Computed values

crystal, space group, theory, result
Ba6Au3Zn, P21/m, DFT-r2SCAN, Ba 5p electron count per atom (filled states) 6.0; centroid of the occupied Ba 5p PDOS (EF = 0) -14.52 eV; Au 5d electron count per atom (filled states) 9.8; centroid of the occupied Au 5d PDOS (EF = 0) -4.73 eV; Zn 3d electron count per atom (filled states) 10; centroid of the occupied Zn 3d PDOS (EF = 0) -7.35 eV
HfTa₂Ga, Cmcm, DFT-r2SCAN, Ga 4p electron count per atom (filled states) 2.6; centroid of the occupied Ga 4p PDOS (EF = 0) -2.44 eV
Rb2MgPa2Te6, C2/m, r²SCAN+rVV10, Rb 4p electron count per atom (filled states) 6.0; occupied Rb 4p band center relative to the valence band maximum -11.89 eV; Pa 6d electron count per atom (filled states) 2.5; Pa 5f electron count per atom (filled states) 1.8; occupied Pa 5f band center relative to the valence band maximum -0.68 eV; Te 5s electron count per atom (filled states) 1.7
Ca4AgIn, P21/m, DFT-r2SCAN, Ag 4d electron count per atom (filled states) 9.9; centroid of the occupied Ag 4d PDOS (EF = 0) -5.06 eV; In 5s electron count per atom (filled states) 1.7; centroid of the occupied In 5s PDOS (EF = 0) -5.11 eV; In 5p electron count per atom (filled states) 3.7; centroid of the occupied In 5p PDOS (EF = 0) -1.07 eV
Ti3InN, Pm-3m, DFT-r2SCAN, N 2p electron count per atom (filled states) 4.2; centroid of the occupied N 2p PDOS (EF = 0) -5.44 eV
YbRhIn5, P4/mmm, DFT-r2SCAN, In 5s electron count per atom (filled states) 1.0; centroid of the occupied In 5s PDOS (EF = 0) -5.74 eV; In 5p electron count per atom (filled states) 1.9; centroid of the occupied In 5p PDOS (EF = 0) -3.21 eV
CaRh₃SnSi, P-6m2, DFT-r2SCAN, Si 3p electron count per atom (filled states) 2.7; centroid of the occupied Si 3p PDOS (EF = 0) -3.96 eV
Ba₃Zn₂Sb₂As₂, C2/m, r²SCAN+rVV10, Sb 5p electron count per atom (filled states) 4.4; centroid of the occupied Sb 5p PDOS (EF = 0) -2.30 eV; As 4s electron count per atom (filled states) 1.8; centroid of the occupied As 4s PDOS (EF = 0) -10.45 eV; As 4p electron count per atom (filled states) 4.8; centroid of the occupied As 4p PDOS (EF = 0) -2.24 eV
K₃Sr₂BiO₆, C2/m, DFT-r2SCAN, K 3p electron count per atom (filled states) 6.0; occupied K 3p band center relative to the valence band maximum -12.17 eV; Bi 6s electron count per atom (filled states) 1.1; occupied Bi 6s band center relative to the valence band maximum -7.86 eV; Bi 6p electron count per atom (filled states) 1.2; occupied Bi 6p band center relative to the valence band maximum -2.90 eV
CoRh₂Ir₈, C2/m, DFT-r2SCAN, Co 3d electron count per atom (filled states) 7.6; centroid of the occupied Co 3d PDOS (EF = 0) -2.70 eV; Rh 4d electron count per atom (filled states) 8.2; centroid of the occupied Rh 4d PDOS (EF = 0) -3.37 eV; Ir 5d electron count per atom (filled states) 7.8; centroid of the occupied Ir 5d PDOS (EF = 0) -3.85 eV
Zr₂Se, Pnnm, DFT-r2SCAN, Zr 4d electron count per atom (filled states) 3.2; centroid of the occupied Zr 4d PDOS (EF = 0) -1.92 eV; Se 4p electron count per atom (filled states) 4.4; centroid of the occupied Se 4p PDOS (EF = 0) -5.50 eV
YNi2PaO6, P21/c, r²SCAN+U, Pa 5f electron count per atom (filled states) 1.5; occupied Pa 5f band center relative to the valence band maximum -1.73 eV; O 2p electron count per atom (filled states) 4.9; occupied O 2p band center relative to the valence band maximum -2.24 eV
Mn₂TiSnO₆, R3, r²SCAN+U, Mn 3d electron count per atom (filled states) 5.2; occupied Mn 3d band center relative to the valence band maximum -2.25 eV; Ti 3d electron count per atom (filled states) 1.9; occupied Ti 3d band center relative to the valence band maximum -4.30 eV; Sn 5s electron count per atom (filled states) 0.6; occupied Sn 5s band center relative to the valence band maximum -7.68 eV
KAcSeS, R3m, r²SCAN+rVV10, K 3p electron count per atom (filled states) 6.0; occupied K 3p band center relative to the valence band maximum -12.56 eV; Ac 6d electron count per atom (filled states) 1.8; Ac 5f electron count per atom (filled states) 0.5; occupied Ac 5f band center relative to the valence band maximum -1.60 eV; Se 4p electron count per atom (filled states) 4.8
Hf₄GaN₂, Cmcm, DFT-r2SCAN, N 2p electron count per atom (filled states) 4.1; centroid of the occupied N 2p PDOS (EF = 0) -5.54 eV
Sr₂ScHfAs₄, P2/m, r²SCAN+rVV10, Sc 3d electron count per atom (filled states) 1.7; Hf 5d electron count per atom (filled states) 2.7; As 4s electron count per atom (filled states) 1.7; centroid of the occupied As 4s PDOS (EF = 0) -9.83 eV; As 4p electron count per atom (filled states) 4.3; centroid of the occupied As 4p PDOS (EF = 0) -1.72 eV
BaLa₂Te₃, Immm, r²SCAN+rVV10, Ba 5p electron count per atom (filled states) 6.0; centroid of the occupied Ba 5p PDOS (EF = 0) -14.46 eV; La 5d electron count per atom (filled states) 2.2; La 4f electron count per atom (filled states) 0.2; centroid of the occupied La 4f PDOS (EF = 0) -2.17 eV; Te 5s electron count per atom (filled states) 1.7
Rb₂KLaCl₆, P2₁/c, r²SCAN+rVV10, Rb 4p electron count per atom (filled states) 6.0; occupied Rb 4p band center relative to the valence band maximum -8.09 eV; K 3p electron count per atom (filled states) 6.0; occupied K 3p band center relative to the valence band maximum -10.65 eV; La 5d electron count per atom (filled states) 1.6; La 4f electron count per atom (filled states) 0.2
CoNiCuAl, F-43m, DFT-r2SCAN, Co 3d electron count per atom (filled states) 7.9; centroid of the occupied Co 3d PDOS (EF = 0) -2.28 eV; Ni 3d electron count per atom (filled states) 9.0; centroid of the occupied Ni 3d PDOS (EF = 0) -1.98 eV; Cu 3d electron count per atom (filled states) 9.7; centroid of the occupied Cu 3d PDOS (EF = 0) -3.22 eV
Ti₅In, P-62m, DFT-r2SCAN, Ti 3d electron count per atom (filled states) 2.9; centroid of the occupied Ti 3d PDOS (EF = 0) -1.25 eV; In 5s electron count per atom (filled states) 1.2; centroid of the occupied In 5s PDOS (EF = 0) -6.49 eV; In 5p electron count per atom (filled states) 2.8; centroid of the occupied In 5p PDOS (EF = 0) -2.69 eV
La₂Pd₆Sb₃, P-62m, DFT-r2SCAN, La 5d electron count per atom (filled states) 2.1; centroid of the occupied La 5d PDOS (EF = 0) -2.75 eV; La 4f electron count per atom (filled states) 0.2; centroid of the occupied La 4f PDOS (EF = 0) -2.11 eV; Pd 4d electron count per atom (filled states) 9.4; centroid of the occupied Pd 4d PDOS (EF = 0) -3.10 eV
Rb₂SrCu₃F₁₂, C2/m, DFT-r2SCAN, Rb 4p electron count per atom (filled states) 6.0; centroid of the occupied Rb 4p PDOS (EF = 0) -8.84 eV; Cu 3d electron count per atom (filled states) 8.8; centroid of the occupied Cu 3d PDOS (EF = 0) -3.86 eV; F 2p electron count per atom (filled states) 5.7; centroid of the occupied F 2p PDOS (EF = 0) -3.64 eV
Hf3CSb, Cmcm, DFT-r2SCAN, Hf 5d electron count per atom (filled states) 3.1; centroid of the occupied Hf 5d PDOS (EF = 0) -2.64 eV; C 2p electron count per atom (filled states) 3.3; centroid of the occupied C 2p PDOS (EF = 0) -3.61 eV; Sb 5s electron count per atom (filled states) 1.4; centroid of the occupied Sb 5s PDOS (EF = 0) -10.65 eV
La4PtZn3, P4/mmm, DFT-r2SCAN, Zn 3d electron count per atom (filled states) 9.9; centroid of the occupied Zn 3d PDOS (EF = 0) -7.16 eV
La₆AgGa₂, Immm, DFT-r2SCAN, Ga 4s electron count per atom (filled states) 1.1; centroid of the occupied Ga 4s PDOS (EF = 0) -5.83 eV; Ga 4p electron count per atom (filled states) 2.1; centroid of the occupied Ga 4p PDOS (EF = 0) -1.30 eV
C₇H₁₀N₆O₈S, P-1, r²SCAN+rVV10, C 2p electron count per atom (filled states) 2.3; occupied C 2p band center relative to the valence band maximum -5.45 eV; H 1s electron count per atom (filled states) 0.5; occupied H 1s band center relative to the valence band maximum -7.61 eV; O 2p electron count per atom (filled states) 4.5; occupied O 2p band center relative to the valence band maximum -3.97 eV
MgSbS₂Br, C2/m, r²SCAN+rVV10, Sb 5s electron count per atom (filled states) 1.9; occupied Sb 5s band center relative to the valence band maximum -7.79 eV; Sb 5p electron count per atom (filled states) 2.3; S 3p electron count per atom (filled states) 4.8; occupied S 3p band center relative to the valence band maximum -2.47 eV; Br 4p electron count per atom (filled states) 5.7
La3Zn2Si4, C2/m, DFT-r2SCAN, Si 3p electron count per atom (filled states) 3.1; centroid of the occupied Si 3p PDOS (EF = 0) -3.03 eV
Zn₂SnO₄, Cmmm, DFT-r2SCAN, O 2p electron count per atom (filled states) 5.2; occupied O 2p band center relative to the valence band maximum -2.94 eV
CaPtZn₃, Cmcm, DFT-r2SCAN, Pt 5d electron count per atom (filled states) 9.5; centroid of the occupied Pt 5d PDOS (EF = 0) -3.19 eV; Zn 3d electron count per atom (filled states) 10; centroid of the occupied Zn 3d PDOS (EF = 0) -7.46 eV
ScPd₆Si₄, P-6m2, DFT-r2SCAN, Sc 3d electron count per atom (filled states) 1.8; centroid of the occupied Sc 3d PDOS (EF = 0) -2.27 eV; Pd 4d electron count per atom (filled states) 9.3; centroid of the occupied Pd 4d PDOS (EF = 0) -4.28 eV; Si 3p electron count per atom (filled states) 2.8; centroid of the occupied Si 3p PDOS (EF = 0) -4.36 eV
BiNi₂Te₂, R-3m, r²SCAN+rVV10, Bi 6s electron count per atom (filled states) 1.9; centroid of the occupied Bi 6s PDOS (EF = 0) -10.93 eV; Bi 6p electron count per atom (filled states) 3.3; centroid of the occupied Bi 6p PDOS (EF = 0) -3.21 eV; Ni 3d electron count per atom (filled states) 8.9; centroid of the occupied Ni 3d PDOS (EF = 0) -1.93 eV